## amorphous In-Ga-Zn oxide (In:Ga:Zn = 3:1:2), In atom (bonded to 4 O and 1 H; to 4 O without the defect; 1.98 Å from the defect) at interstitial H (charge -1; as H on metal; nearest metals Zn at 1.7 Å, In at 2.0 Å, Ga at 2.9 Å, Zn at 2.9 Å and Zn at 3.2 Å)
r2SCAN meta-GGA results
remark: such values missed their lab check, which had only other elements; a learned potential made the glass; usually not the lowest form at this charge
quadrupole coupling C_Q of ¹¹⁵In: -203 MHz
field-gradient asymmetry η: 0.42

## dissociation step *Ni(CO)2 → *Ni(CO) + *CO on the (111) facet of NiSi terminated by both Ni and Si
rev-vdW-DF2 results
remark: this method puts whole depositions too far uphill
reaction energy (each species adsorbed separately): -0.34 eV

## initially bare RuAl(110), after adsorbing 16.0 Br per nm², 1.00 nm² cell
r²SCAN+rVV10 results
remark: a rebuilt layer, which a real surface needn't reach; r2SCAN+rVV10's magnetism here may be an artefact; this method missed its lab check on level shifts
work function: 6.98 eV
change in work function from the unmodified surface: 2.15 eV

## TiN(111) slab capped by a complete layer of NH in place of the next N plane, C atom (in C3H9Si; bonded to 3 H and Si; one of 3 alike) of the adsorbed product of the step N-H* + SiMe3(NMe2) → N-SiMe3* + HNMe2, surface concentration Γ = 1.08 nm⁻²
PBEsol ΔSCF on r²SCAN+rVV10 geometries results
remark: its lab check passed, but had no case like this; an idealized termination; the product may have lower forms; the hole is probably overscreened in this small cell
core-level C 1s binding energy (from the Fermi level, calibrated to one measured line): 284.98 eV

## gas-phase dissociative ionization e⁻ + Rh(acac)(C4H6) → Rh(acac)⁺ + 1,3-C4H6 + 2 e⁻, acac: acetylacetonato, ligand: butadiene
PBE0-D3(BJ)//ωB97X-D3(BJ) results
remark: not checked against measurements
thermochemical threshold energy at 0 K: 9.94 eV

## amorphous SiO2 with 4.1 OH/nm², reaction O-H* + Si(nPr)(OMe)3 → O-Si(OMe)3* + C3H8 (first ligand exchange), 1.45 nm² supercell
transition-state theory on r²SCAN+rVV10 results
remark: this method missed its lab check on barriers; one patch of a glass that a learned potential made
log10 of the rate constant of crossing the barrier in s⁻¹ (from the adsorbed state, 100 °C): -14.4
log10 of the rate constant of crossing the barrier in s⁻¹ (from the adsorbed state, 200 °C): -8.6
log10 of the rate constant of crossing the barrier in s⁻¹ (from the adsorbed state, 300 °C): -4.9
log10 of the rate constant of crossing the barrier in s⁻¹ (from the adsorbed state, 400 °C): -2.3

## Al2O3 (space group R-3c, #167), corundum phase, (0001) biaxial tension, equal in-plane strains, relaxed along the plane normal
r2SCAN meta-GGA results
volume change (at 0.8% biaxial strain): 1.2 %
volume change (at 2% biaxial strain): 3.1 %
volume change (at 4% biaxial strain): 6.2 %
volume change (at 6% biaxial strain): 9.4 %
volume change (at 8% biaxial strain): 12.7 %
volume change (at 10% biaxial strain): 16.0 %

## wurtzite AlN co-doped with 12.5% Mg and 12.5% Zr on the cation sublattice, with the dopants filling adjacent basal planes one after another, supercell of Al36Mg6Zr6N48, σij = 0 for all components
r²SCAN+rVV10 results
density: 3.595 g/cm³
effective polar phonon frequency (perpendicular to c): 612 cm-1
effective polar phonon frequency (along c): 581 cm-1

## cleavage of the BCl2–GeH3 bond in gas-phase B(GeH3)Cl2
ωB97M-V//ωB97X-D3(BJ) results
remark: not checked against measurements
bond dissociation energy at 0 K: 3.49 eV

## amorphous In-Ga-Zn-O (In:Ga:Zn = 10:1:1), O atom (neighbours Ga at 1.93 Å (which has 5 O), In at 2.09 Å (5 O), In at 2.13 Å (4 O), In at 2.50 Å (7 O)), non-defective cell, melt-quench realization 3
r²SCAN ΔSCF results
remark: not checked against measurements; a learned potential made the glass
core-level O 1s binding-energy shift (relative to its element's mean in the defect-free film): 0.17 eV

## H-covered Si(100)-p(2×1) with all dimers doubly occupied (one H per dimer Si), Si atom (in Cl3Si; bonded to 3 Cl, and to Si of the surface) of the adsorbed product of the step Si-H* + SiCl4 → Si-SiCl3* + HCl, surface concentration Γ = 0.85 nm⁻²
r²SCAN ΔSCF on r²SCAN+rVV10 geometries results
remark: not checked against measurements; the product may have lower forms
core-level Si 2p3/2 binding-energy shift (relative to Si bonded to 4 Cl in gaseous SiCl4): -3.19 eV
initial-state part of the Si 2p3/2 shift (relative to Si bonded to 4 Cl in gaseous SiCl4): -1.17 eV
final-state (screening) part of the Si 2p3/2 shift (relative to Si bonded to 4 Cl in gaseous SiCl4): -2.02 eV

## 5-layer stack of WSe2 in AbA BcB CbC BcB CbC stacking, stacking listed bottom to top, anions in uppercase
HSE06 on r²SCAN+rVV10 geometries results
remark: not checked against measurements
mean electrostatic potential at layer 2's atoms minus layer 1's (from the bottom): -36.3 mV
mean electrostatic potential at layer 3's atoms minus layer 2's (from the bottom): -0.4 mV
mean electrostatic potential at layer 4's atoms minus layer 3's (from the bottom): -0.2 mV
mean electrostatic potential at layer 5's atoms minus layer 4's (from the bottom): -7.5 mV

## Al segregant at the Ti-terminated Mo(110)/TiN(111) coincidence interface, one solute per 0.98 nm² of interface, lattice-matched at 14:13 surface cells with a 0.8° twist, mismatch strain of 0.2% and -2.7% taken up by TiN
RPBE results
remark: the same calculation in r2SCAN missed its lab check; an idealized interface, with no sites tried inside the TiN
Rice-Wang change in the work of separation per solute atom (negative if embrittling) (solute on the TiN fracture surface): 0.67 eV

## amorphous Si3N4 surface with 4.3 NH2 and 4.3 NH groups per nm², O atom (in C6O6W; bonded to C, and to Si of the surface) of reacted W(CO)6 (inserted into a surface Si-N bond), surface concentration Γ = 0.86 nm⁻²
r²SCAN ΔSCF on r²SCAN+rVV10 geometries results
remark: its lab check passed, but had no case like this; one small patch, and a learned potential made the glass; the surface is metastable, as it has a lower form; other products may be lower
core-level O 1s binding energy (from the vacuum level of the adsorbate-free surface, calibrated to one measured line): 536.15 eV

## added magnesium atom in sp²-hybridized amorphous BN, EF halfway between the valence and conduction band edges
PBEsol on r²SCAN geometries results
remark: not checked against measurements; the glass is a bond-switching model; no lower charge was tried; this method may prefer other sites
most stable charge state: 0.00 e

## coincidence interface of Si-terminated CoSi2(111) with Ru(0001), coincidence lattice with 7:13 surface cells, θ = 5.2°, ε(Ru) = 2%, 2%
GGA-PBEsol results
remark: the same calculation in r2SCAN missed its lab check; an idealized interface
work of adhesion: 4.10 J/m²

## the reaction CH3CH2CH2CH* → CH3CH2CH2C* + H* on Ru(10-15)
r²SCAN+rVV10//rev-vdW-DF2 results
remark: the same calculation in rev-vdW-DF2 missed its lab check
activation barrier from the adsorbed reactant: 0.09 eV

## surface reaction SiH2I* → SiH2* + I* on the Si-terminated MnP-type RhSi(011) surface (axes b < a < c)
rev-vdW-DF2 results
remark: this method missed its lab check
activation barrier from the adsorbed reactant: 0.10 eV

## ZrHfO4 (space group Cmmm, #65), Si substituting for Zr
r2SCAN meta-GGA results
remark: this charge state isn't settled
distance from the Si atom to its nearest neighbour, O (charge -1): 1.83 Å
displacement of the Si atom from the lattice site (charge -1): 0.04 Å

## gaseous Ru(nacnac)3, nacnac: N,N'-dimethyl-2,4-pentanediiminato
ωB97M-V//PBE0-D3(BJ) results
ground-state spin multiplicity: 2

## GaP (space group F-43m, #216), coherent (111) twin boundary, rotation twin, repeat distance 34 Å along the normal
TASK on r²SCAN geometries results
remark: not checked against measurements; a shift away from the gap comes only from the repetition
computed band gap narrowing: 0.006 eV
valence band edge relative to the perfect crystal's: 0.011 eV
conduction band edge relative to the perfect crystal's: 0.005 eV

## NbAs (space group I41md), free-standing 0.59 nm thick (001) film, 4 atomic layers, unlike faces with the top one Nb-terminated, with 8.3 H atoms/nm² adsorbed in an ordered layer on the top face, 300 K, current along the more conductive in-plane <100> axis
PBEsol on rescaled r²SCAN geometries results
remark: not checked against measurements; functionals differ widely on its moments
ballistic conductance per width (Fermi level shifted by -0.2 eV): 4.17 G₀/nm
ballistic conductance per width (Fermi level shifted by -0.1 eV): 5.13 G₀/nm
ballistic conductance per width (Fermi level shifted by +0.1 eV): 4.19 G₀/nm
ballistic conductance per width (Fermi level shifted by +0.2 eV): 2.67 G₀/nm

## T-phase (P42/nmc) ZrO2 (100) film with 8 layers of metal ions and vacuum on both sides, atomic oxygen chemisorbed as peroxide, 1 per side in each 37 Å² surface cell, axes of the 3.6 × 3.6 × 5.2 Å cell
HSE06 on r²SCAN+rVV10 geometries results
remark: not checked against measurements; it may have no barrier to the lower form; only metastable; the k-mesh can miss a band edge
electron affinity (from the bulk band edge, mean of both faces): 1.96 eV

## amorphous Si-O-C network in which 9% of the atoms are C and none are H (model stoichiometry Si42C10O64), reaction Si-O + HCl → Si-Cl + H-O of one molecule with one Si-O bond, single typical site: bond length 1.67 Å, Si under attack with 3 O and 1 C neighbors, departing O with 2 Si neighbors and a bond angle of 131°
PBE0-D3(BJ) on r²SCAN+rVV10 geometries results
remark: not checked against measurements; the glass is a bond-switching model
energy of the molecule beside the bond before it reacts (relative to the free gas and the empty glass): -0.54 eV